r2SCAN meta-GGA run on Al3Ni5 (#65) (remark: without LO-TO splitting) finished: maximum zone-center phonon frequency (no LO-TO splitting) = 408 cm^-1
r2SCAN meta-GGA run on SrBa2B2O6 (#12) (remark: without LO-TO splitting) finished: maximum zone-center phonon frequency (no LO-TO splitting) = 1230 cm^-1
MACE-MPA-0+D3(BJ) (machine-learned potential) run on AgCaAsO4 (#63) (remark: without LO-TO splitting) finished: maximum zone-center phonon frequency (no LO-TO splitting) = 811 cm^-1
DFT (PBEsol) run on Nb4B2SnTe (P-6m2), -2.4% uniaxial strain along [11-20] (remark: without LO-TO splitting) finished: maximum zone-center phonon frequency (no LO-TO splitting) = 651 cm^-1
HSE06 hybrid DFT run on ZnSnPAs (R3m) (remark: without LO-TO splitting) finished: maximum zone-center phonon frequency (no LO-TO splitting) = 337 cm^-1
MACE-MPA-0 (machine-learned potential) run on ZrScGe2As2 (#99) (remark: without LO-TO splitting) finished: maximum zone-center phonon frequency (no LO-TO splitting) = 229 cm^-1
DFT (PBEsol) run on In5AlN3P3 (P3m1) (remark: without LO-TO splitting) finished: maximum zone-center phonon frequency (no LO-TO splitting) = 676 cm^-1
r2SCAN meta-GGA run on ZnAg2SiSSe3 (#8) (remark: without LO-TO splitting) finished: maximum zone-center phonon frequency (no LO-TO splitting) = 466 cm^-1
DFT (PBEsol) run on Ag3In2I5 (C2/m) (remark: without LO-TO splitting) finished: maximum zone-center phonon frequency (no LO-TO splitting) = 152 cm^-1
DFT-LDA run on Heusler SnPd2Y (remark: without LO-TO splitting) finished: maximum zone-center phonon frequency (no LO-TO splitting) = 179 cm^-1
DFT (PBEsol) run on potassium tellurate (#121) (remark: without LO-TO splitting) finished: maximum zone-center phonon frequency (no LO-TO splitting) = 775 cm^-1
rVV10 run on InScSb2S6 (#160), biaxial ε_∥ = +1.5%, (0001) plane (remark: without LO-TO splitting) finished: maximum zone-center phonon frequency (no LO-TO splitting) = 297 cm^-1
MACE-MPA-0 (machine-learned potential) run on Ti2AgCuAl2 (P-6m2) (remark: without LO-TO splitting) finished: maximum zone-center phonon frequency (no LO-TO splitting) = 335 cm^-1
MACE-MPA-0 (machine-learned potential) run on YbHgSn (P63mc), +2% biaxial strain in the (0001) plane, other dimensions held (remark: without LO-TO splitting) finished: maximum zone-center phonon frequency (no LO-TO splitting) = 117 cm^-1
DFT (PBEsol) run on MgSc2HfO6 (R-3) (remark: without LO-TO splitting) finished: maximum zone-center phonon frequency (no LO-TO splitting) = 659 cm^-1
r2SCAN meta-GGA run on CaMgBiH (P4/nmm) (remark: without LO-TO splitting) finished: maximum zone-center phonon frequency (no LO-TO splitting) = 775 cm^-1